{"compound": "isolated system of two neutral chlorine atoms", "system": "lowest electronic state found, classical scattering by the repulsive part of the potential, by centre-of-mass energy", "method": "scalar-relativistic MP2", "remark": "not checked against measurements", "σMT(E = 100 eV) [Å²]": 3.29, "σMT(E = 300 eV) [Å²]": 1.92, "σMT(E = 1000 eV) [Å²]": 0.829}
{"compound": "an isolated pair of neutral Tc and Ta atoms", "system": "lowest electronic state found, classical scattering by the repulsive part of the potential, by centre-of-mass energy", "method": "scalar-relativistic PBE0", "remark": "not checked against measurements", "σMT(E = 100 eV) [Å²]": 4.58, "σMT(E = 300 eV) [Å²]": 3.16, "σMT(E = 1000 eV) [Å²]": 1.90, "σMT(E = 3000 eV) [Å²]": 1.07}